crystal & space group & case & functional & remark & vacuum work function [eV] \\
\hline
RuTlOCl4 & - & sheet & r2SCAN+SOC & - & 6.83 \\
SrMgZn2Ge2 & P-3m1 & (11-20) surface, 8.6 Å film & GAM & doubtful & 3.08 \\